Computed values

* surface step Ir(CH2CHCH2)3* + O* → Ir(CH2CHCH2)2(CH2CHCH)* + OH* on the (211) face of iridium: optB88-vdW//rev-vdW-DF2 (remark: the same calculation in rev-vdW-DF2 missed its lab check) activation energy relative to the separately adsorbed reactants 1.89 eV
* gas-phase dissociative electron attachment e⁻ + Nb(NMe2)2 → Nb(NMe2) + NMe2⁻: PBE0-D3(BJ)//ωB97X-D3(BJ) (remark: not checked against measurements) Eth (thermochemical, 0 K) 3.04 eV
* the reaction Al(CH3)2Cl2* → Al(CH3)Cl2* + CH3* on Al-terminated θ-CuAl2(001): r²SCAN+rVV10//rev-vdW-DF2 (remark: the same calculation in rev-vdW-DF2 missed its lab check) activation energy from the adsorbed reactant 0.70 eV
* isolated system of one neutral argon atom and one neutral cesium atom, lowest electronic state found, spin-unrestricted: scalar-relativistic ωB97M-V (remark: unlike r2SCAN's) net unpaired electron count at an internuclear distance of 1.1 Å 1
* orthorhombic (Pca2_1) ZrO2(001) ferroelectric capacitor with Ag(111) electrodes at zero bias, 8 cation planes thick, fcc Ag strained to fit the film, abrupt single-domain model, polarization counted from cubic fluorite: r²SCAN+rVV10 (remark: the same calculation in HSE06 missed its lab check; the electrode is strained by up to 5.3%) electron Schottky barrier height with polarization pointing away from the interface 1.99 eV, n-type SBH (polarization into the interface) 1.91 eV, hole injection barrier at the electrode from which the polarization points away 2.48 eV, Φp (P pointing toward the interface) 2.57 eV
* low-density amorphous InGaZnO4 (mass density 5.24 g/cm³) containing an H_i defect, Fermi level at the conduction band minimum, against ½H2: HISS (remark: a learned potential made the glass; the activation energy is too high, to judge by measurements) sample-to-sample σ of the lowest-site formation energy plus long-range migration barrier, q = +1 0.18 eV
* Ru_2 on clean RuO2(110), unreacted with the surface: DFT-PBEsol (remark: the same calculation in r2SCAN+rVV10 missed its lab check; rests on an intact structure that is metastable against reacting with the surface; the slab's magnetism may be an artefact) energy of the heaped or upright form less the flat-lying form 2.54 eV
* polar orthorhombic (Pca21) Hf0.5Zr0.5O2 with W on 6.25% of the cation sites and compensating vacancies on 3.12% of the cation sites, stress-free, one quasi-random Zr15Hf14W2O64 cell: r²SCAN+rVV10 mean Z* of W 6.73 e, mean Z* of Hf 5.30 e, mean Z* of Zr 5.34 e, mean Z* of O -2.62 e
* (0001)-oriented ruthenium with 5.3 × 10¹⁴ hydrogen atoms/cm² added to its bare surface, recoil ejection of H from the surface, kick along the outward normal to the H atom, which has 3 H-Ru bonds to the surface and is outermost, 0.76 nm² cell at 0 K: r²SCAN+rVV10 on r²SCAN geometries (remark: the same calculation in r2SCAN missed its lab check on differences between elements' cohesive energies) ΔE for removal of neutral H to infinity (all atoms frozen) 2.99 eV
* amorphous multicomponent oxide with In, Ga and Zn cations in a mole ratio of 4:2:3, In atom (bonded to 5 O; 3.89 Å from the defect) at an O vacancy holding two H (charge +2; as one H on metal and a hydroxyl; the missing O was bonded to 1 In, 1 Ga and 2 Zn; nearest metals Ga at 1.8 Å, Zn at 2.1 Å, In at 2.5 Å, Zn at 2.9 Å and Zn at 3.5 Å): LAK on r²SCAN geometries (remark: such values missed their lab check, which had only other elements; a learned potential made the glass) QCC C_Q for In-115 -210 MHz
* carbon segregated at the Rh(111)∥TiN(001) coincidence interface, most stable interstitial site, one solute atom per 1.00 nm², matched at 16:11 surface cells, rotated by 4.3°, TiN strained by 2.4% and -0.8%: DFT (r2SCAN) (remark: not checked against measurements; an idealized interface, with no sites tried inside the TiN) segregation energy relative to an interstitial site in bulk Rh (negative = favorable segregation) -0.53 eV
* gaseous Mn(allyl)⁺, sextet, cation of: (allyl)manganese: ωB97X-D3(BJ) Hirshfeld atomic charge of Mn 0.84 e, net Hirshfeld charge on the allyl ligand 0.15 e, net Hirshfeld spin population at the Mn site 4.71, Hirshfeld spin population on the allyl ligand 0.28
* single Ni adatom on clean NiAl(110), unreacted with the surface: r²SCAN+rVV10 (remark: this method missed its lab check) E_bind vs. free atom (> 0 if bound) 3.65 eV
* zinc-blende aluminium phosphide in No. 216, Al-site Sn: HSE06 + a hydrogenic model with r²SCAN's band mass (remark: this method missed its lab check) E(0/+1) - E_VBM 2.23 eV, E_CBM - E(0/+1) 0.05 eV
* Si(001)-(2×1) with all other surface sites capped by H, reaction SiHCl3(g) → SiHCl2* + Cl* (dissociative adsorption) at neighbouring atoms of two dimers in one row (bare Ge and bare Ge), 2.36 nm² cell: RPBE//r²SCAN+rVV10 (remark: r2SCAN+rVV10 missed its lab check on barriers) activation energy from the adsorbed state 0.28 eV, ETS relative to separated reactants 0.53 eV, reverse activation energy 1.65 eV, max(Ej − Ei) over all states i and later states j of the reaction path 0.53 eV
* an intermediate of the gas-phase ligand exchange Rh(CH2CHCH2)3 + Al(C2H5)3 → Rh(CH2CHCH2)2(C2H5) + Al(CH2CHCH2)(C2H5)2, singlet, with both the old and the new bonds: ωB97X-D3(BJ) Al–C separation for the bond created by the reaction 2.22 angstrom, Al-C Mayer bond order (bond formed by the reaction) 0.47